DFT results

MnInGaO4 (Imma, #74) by r2SCAN+U and HSE06 => frequency ω of the strongest infrared-active mode 376 cm⁻¹, integrated intensity of the strongest infrared absorption band 754 km/mol, total IR intensity 4586 km/mol, highest LO frequency of the IR-active modes 667 cm⁻¹
Ga2P3O9F3 (P63/m, #176) by DFT-r2SCAN => frequency ω of the strongest infrared-active mode 1128 cm⁻¹, integrated intensity of the strongest infrared absorption band 2559 km/mol, total IR intensity 10462 km/mol, highest LO frequency of the IR-active modes 1322 cm⁻¹
Na5GdMo4O16 (I41/a, #88) by r2SCAN and HSE06 => frequency ω of the strongest infrared-active mode 767 cm⁻¹, integrated intensity of the strongest infrared absorption band 4901 km/mol, total IR intensity 15207 km/mol, highest LO frequency of the IR-active modes 951 cm⁻¹
BaCu2SiSe3S (P1) by r2SCAN+rVV10 and r2SCAN => frequency ω of the strongest infrared-active mode 393 cm⁻¹, integrated intensity of the strongest infrared absorption band 402 km/mol, total IR intensity 1729 km/mol, highest LO frequency of the IR-active modes 518 cm⁻¹
distorted antiperovskite Ca3AsN by DFT-r2SCAN => frequency ω of the strongest infrared-active mode 350 cm⁻¹, integrated intensity of the strongest infrared absorption band 1201 km/mol, total IR intensity 4860 km/mol, highest LO frequency of the IR-active modes 502 cm⁻¹
BaMnTeO6 (P312, #149) by r2SCAN+U and HSE06 => frequency ω of the strongest infrared-active mode 471 cm⁻¹, integrated intensity of the strongest infrared absorption band 2855 km/mol, total IR intensity 6190 km/mol, highest LO frequency of the IR-active modes 716 cm⁻¹
Ca2TeSe (R-3m, #166) by r2SCAN+rVV10 and r2SCAN => frequency ω of the strongest infrared-active mode 172 cm⁻¹, integrated intensity of the strongest infrared absorption band 757 km/mol, total IR intensity 1142 km/mol, highest LO frequency of the IR-active modes 246 cm⁻¹
pyrochlore Dy2Ti2O7 by DFT-r2SCAN => frequency ω of the strongest infrared-active mode 164 cm⁻¹, integrated intensity of the strongest infrared absorption band 4631 km/mol, total IR intensity 18943 km/mol, highest LO frequency of the IR-active modes 723 cm⁻¹
LaYO3 (Ibca, #73) by DFT-r2SCAN => frequency ω of the strongest infrared-active mode 327 cm⁻¹, integrated intensity of the strongest infrared absorption band 764 km/mol, total IR intensity 4405 km/mol, highest LO frequency of the IR-active modes 589 cm⁻¹
Na5ReO6 (C2/m, #12) by DFT-r2SCAN => frequency ω of the strongest infrared-active mode 391 cm⁻¹, integrated intensity of the strongest infrared absorption band 1120 km/mol, total IR intensity 7215 km/mol, highest LO frequency of the IR-active modes 730 cm⁻¹
CsCuS4 (P212121, #19) by r2SCAN+rVV10 and r2SCAN => frequency ω of the strongest infrared-active mode 481 cm⁻¹, integrated intensity of the strongest infrared absorption band 73.8 km/mol, total IR intensity 368 km/mol, highest LO frequency of the IR-active modes 485 cm⁻¹
MoTeSe (R3m, #160) by r2SCAN+rVV10 and r2SCAN => frequency ω of the strongest infrared-active mode 263 cm⁻¹, integrated intensity of the strongest infrared absorption band 153 km/mol, total IR intensity 193 km/mol, highest LO frequency of the IR-active modes 324 cm⁻¹
Ir2S3 (Pbcn, #60) by DFT-r2SCAN => frequency ω of the strongest infrared-active mode 385 cm⁻¹, integrated intensity of the strongest infrared absorption band 165 km/mol, total IR intensity 559 km/mol, highest LO frequency of the IR-active modes 442 cm⁻¹
Ir2Se3 (R-3c) by DFT-r2SCAN => frequency ω of the strongest infrared-active mode 262 cm⁻¹, integrated intensity of the strongest infrared absorption band 206 km/mol, total IR intensity 371 km/mol, highest LO frequency of the IR-active modes 268 cm⁻¹
NASICON-type NaSn2(PO4)3 (R-3, #148) by DFT-r2SCAN => frequency ω of the strongest infrared-active mode 1072 cm⁻¹, integrated intensity of the strongest infrared absorption band 3365 km/mol, total IR intensity 13959 km/mol, highest LO frequency of the IR-active modes 1262 cm⁻¹
Gd3NbO7 (P-1) by r2SCAN and PBEsol => frequency ω of the strongest infrared-active mode 300 cm⁻¹, integrated intensity of the strongest infrared absorption band 1113 km/mol, total IR intensity 13941 km/mol, highest LO frequency of the IR-active modes 697 cm⁻¹
GdNiSb (F-43m) by r2SCAN and HSE06 => frequency ω of the strongest infrared-active mode 165 cm⁻¹, integrated intensity of the strongest infrared absorption band 264 km/mol, total IR intensity 317 km/mol, highest LO frequency of the IR-active modes 180 cm⁻¹
BaSr2MgSi2O8 (P-3m1) by DFT-r2SCAN => frequency ω of the strongest infrared-active mode 887 cm⁻¹, integrated intensity of the strongest infrared absorption band 2705 km/mol, total IR intensity 8846 km/mol, highest LO frequency of the IR-active modes 1078 cm⁻¹
Cr3B7O13Cl (F-43c) by r2SCAN+U and HSE06 => frequency ω of the strongest infrared-active mode 971 cm⁻¹, integrated intensity of the strongest infrared absorption band 10047 km/mol, total IR intensity 21332 km/mol, highest LO frequency of the IR-active modes 1261 cm⁻¹
Rb2WCl6 (C2/m) by r2SCAN+U+rVV10 and HSE06 => frequency ω of the strongest infrared-active mode 309 cm⁻¹, integrated intensity of the strongest infrared absorption band 228 km/mol, total IR intensity 969 km/mol, highest LO frequency of the IR-active modes 335 cm⁻¹
Mg2SiO4 (Fd-3m, #227) by DFT-r2SCAN => frequency ω of the strongest infrared-active mode 410 cm⁻¹, integrated intensity of the strongest infrared absorption band 2382 km/mol, total IR intensity 4799 km/mol, highest LO frequency of the IR-active modes 976 cm⁻¹
Mg4Te3Se (P-4m2, #115) by r2SCAN+rVV10 and r2SCAN => frequency ω of the strongest infrared-active mode 254 cm⁻¹, integrated intensity of the strongest infrared absorption band 1036 km/mol, total IR intensity 2153 km/mol, highest LO frequency of the IR-active modes 305 cm⁻¹
RbCaAs (P4/nmm) by r2SCAN+rVV10 and r2SCAN => frequency ω of the strongest infrared-active mode 194 cm⁻¹, integrated intensity of the strongest infrared absorption band 358 km/mol, total IR intensity 504 km/mol, highest LO frequency of the IR-active modes 234 cm⁻¹
Cs3V2Cl9 (P63/mmc, #194) by r2SCAN+U+rVV10 and HSE06 => frequency ω of the strongest infrared-active mode 341 cm⁻¹, integrated intensity of the strongest infrared absorption band 1078 km/mol, total IR intensity 2036 km/mol, highest LO frequency of the IR-active modes 374 cm⁻¹